(100) SnSi3 surface [P2/m, monoclinic], 22.8-Å-thick slab passivated with hydrogen / r2SCAN meta-GGA / calculated smallest direct gap: 0.530 eV
MoW3Ge4Si4 [I4mm, tetragonal], In_Si center (next to 5 Ge, 1 Mo and 4 W), 12.5% In doping / DFT (PBEsol) / density of states within about 0.4 eV of the Fermi level: 0.232 states/eV per atom
Fe3Co4Ni [Amm2, orthorhombic] / DFT (PBE) / density of states within about 0.4 eV of the Fermi level: 1.080 states/eV per atom / spin polarisation near the Fermi level: -46.41 % / largest spin moment on one atom: 2.544 μB
BaAg2O2 [I4_1/amd, tetragonal], V_Ba^{0} center, supercell size: 30 atoms, reference: pure elements / DFT (PBEsol) / defect formation energy: 6.22 eV
RbAu [Pm-3m], Zn substituting for Au, 1 in 16 / HSE03 (remark: doubtful) / net spin moment of the cell: 1 μB
Pt8Ge3Si5 [Pm, monoclinic], V_Si^{0} center (site 1 of 4), supercell size: 32 atoms, reference: pure elements / DFT (PBE) / defect formation energy: 1.08 eV
Hf2ZrC2N [C2/m] / vdW-DF-C09 (remark: doubtful: it includes the strain energy of another functional's geometry) / energy of formation: -1.52 eV/atom
Pb2ZrTiO6 (lead zirconate titanate 50/50) [Pmm2, orthorhombic], P_O center (next to 2 Zr), 16.7% P doping / DFT (PBE) (remark: doubtful) / net spin moment of the cell: 0.231 μB / largest spin moment on one atom: 0.067 μB